Q: What does r2SCAN+rVV10 give for a short-circuited Rh(111)/Hf0.5Zr0.5O2(111)/Rh(111) capacitor with the film in the ferroelectric Pca2_1 phase (6 cation planes thick, ordered alloy, fcc Rh strained to fit the film, abrupt single-domain model, polarization counted from cubic fluorite, with 1/2 O removed and 1/2 F added for each outermost cation at its top interface, polarized away from the top interface, at the interface that the polarization points away from) (remark: not checked against measurements)?
A: The areal density of contacts between zirconium in the film and rhodium in the electrode is 13.3 per nm², the d_min(Zr_film–Rh_electrode) is 2.73 Å, the average length of interfacial contacts between Zr atoms of the film and Rh atoms of the electrode is 3.34 Å, the areal density of contacts between hafnium in the film and rhodium in the electrode is 15.5 per nm², the d_min(Hf_film–Rh_electrode) is 2.90 Å and the average length of interfacial contacts between Hf atoms of the film and Rh atoms of the electrode is 3.43 Å.